First-principles data

I-42d ZnSnP2(100) on F-43m InP(100), fit 2; r²SCAN+rVV10 (remark: not checked against measurements); valence band lineup (film measured from the substrate): 0.19 eV
hexagonal CaIn2P2 (0001) covered by trigonal CaMg2Bi2 (0001); r²SCAN+rVV10 with HSE06 band edges (remark: this method missed its lab check); valence band lineup (film measured from the substrate): 0.40 eV
rhombohedral GeTe (11-20) covered by tetragonal CuGaS2 (110); r²SCAN+rVV10 with HSE06 band edges (remark: this method missed its lab check); valence band lineup (film measured from the substrate): -0.95 eV
6H SiC(0001)B on Cmcm TlI(010); r²SCAN+rVV10 with HSE06 band edges; valence band lineup (film measured from the substrate): 0.24 eV; conduction band lineup (film measured from the substrate): 1.02 eV
zinc-blende ZnTe (100) covered by cubic InAs (100), lattice match 2; r²SCAN+rVV10 with HSE06 band edges; valence band lineup (film measured from the substrate): -0.12 eV
tetragonal AgAlSe2 (101) covered by tetragonal CdSnP2 (101); HSE (remark: this method missed its lab check); valence band lineup (film measured from the substrate): 0.37 eV; conduction band lineup (film measured from the substrate): -0.73 eV
P3121 BiPO4(10-10) on I4/mmm Ca4Sb2O(001); r²SCAN+rVV10 with HSE06 band edges; valence band lineup (film measured from the substrate): -3.54 eV; conduction band lineup (film measured from the substrate): 0.00 eV
6H SiC (0001)B covered by rhombohedral MgPSe3 (0001); r²SCAN+rVV10 with HSE06 band edges; valence band lineup (film measured from the substrate): -1.59 eV; conduction band lineup (film measured from the substrate): -1.51 eV
P63/mmc K3As(10-10) on Pnma SnS(100); r²SCAN+rVV10 with HSE06 band edges (remark: this method missed its lab check); valence band lineup (film measured from the substrate): 0.06 eV; conduction band lineup (film measured from the substrate): -0.35 eV
monoclinic AlNbO4 (20-1) covered by rhombohedral Bi2Te3 (0001); r²SCAN+rVV10 with HSE06 band edges; valence band lineup (film measured from the substrate): 1.29 eV; conduction band lineup (film measured from the substrate): -3.74 eV
orthorhombic BaAu2P4 (001) covered by cubic CdTe (110); r²SCAN+rVV10 with HSE06 band edges; valence band lineup (film measured from the substrate): -0.97 eV; conduction band lineup (film measured from the substrate): -0.43 eV
P63/mmc MoSe2(0001) on Cmcm InPO4(001); r²SCAN+rVV10 with HSE06 band edges; valence band lineup (film measured from the substrate): 2.05 eV; conduction band lineup (film measured from the substrate): -1.09 eV
hexagonal InN (0001)A covered by rhombohedral Ca2PI (0001); r²SCAN+rVV10 with HSE06 band edges; valence band lineup (film measured from the substrate): 1.27 eV; conduction band lineup (film measured from the substrate): 2.91 eV
4H SiC(0001)A on P-3m1 MgO2H2(0001); r²SCAN+rVV10 with HSE06 band edges; valence band lineup (film measured from the substrate): -1.26 eV; conduction band lineup (film measured from the substrate): -4.66 eV
Cmcm CaPtO3(001) on R-3m RbTmO2(0001); r²SCAN+rVV10 with HSE06 band edges (remark: 4f levels left out); valence band lineup (film measured from the substrate): -0.08 eV; conduction band lineup (film measured from the substrate): -2.10 eV
rhombohedral Bi2Te3 (0001) covered by orthorhombic Cu2CdGeS4 (010); r²SCAN+rVV10 with HSE06 band edges; valence band lineup (film measured from the substrate): -0.45 eV; conduction band lineup (film measured from the substrate): 1.16 eV
tetragonal SrO2 (001) covered by orthorhombic BaTiO3 (100); r²SCAN+rVV10 with HSE06 band edges; valence band lineup (film measured from the substrate): -1.17 eV; conduction band lineup (film measured from the substrate): -2.36 eV
tetragonal ZnSnP2 (100) covered by tetragonal MgSiAs2 (001), lattice match 3; r²SCAN+rVV10 (remark: not checked against measurements); valence band lineup (film measured from the substrate): -0.03 eV; conduction band lineup (film measured from the substrate): 0.12 eV
cubic SiGe (110) covered by tetragonal ZnSiAs2 (110); HSE (remark: not checked against measurements); valence band lineup (film measured from the substrate): -0.50 eV; conduction band lineup (film measured from the substrate): 0.17 eV
cubic SiGe (110) covered by tetragonal ZnGeAs2 (110); r²SCAN+rVV10 with HSE06 band edges (remark: not checked against measurements); valence band lineup (film measured from the substrate): -0.15 eV; conduction band lineup (film measured from the substrate): -0.13 eV
tetragonal ZnGeP2 (100) covered by cubic CuCl (100), lattice match 2; r²SCAN+rVV10 (remark: this method missed its lab check); valence band lineup (film measured from the substrate): 0.41 eV; conduction band lineup (film measured from the substrate): -0.09 eV
tetragonal AgGaSe2 (101) covered by chalcopyrite MgGeP2 (101), lattice match 3; r²SCAN+rVV10 with dielectric-dependent hybrid r²SCAN band edges (remark: this method missed its lab check); valence band lineup (film measured from the substrate): -0.09 eV
rhombohedral GeTe (11-20) covered by orthorhombic Ca2Ge (011); r²SCAN+rVV10 with HSE06 band edges (remark: this method missed its lab check); valence band lineup (film measured from the substrate): 0.08 eV; conduction band lineup (film measured from the substrate): 0.18 eV
orthorhombic CsPbBr3 (010) covered by cubic ZnGa2O4 (100); r²SCAN+rVV10 with HSE06 band edges (remark: this method missed its lab check); valence band lineup (film measured from the substrate): -3.29 eV; conduction band lineup (film measured from the substrate): -0.35 eV